Calculated properties

| Crystal | Symmetry | Case | Method | Surface energy γ [J m⁻²] |
|---|---|---|---|---|
| barium lanthanum oxide (BaLa2O4) | P63mc, hexagonal | (0001)-oriented surface | r2SCAN+rVV10 | 0.53 |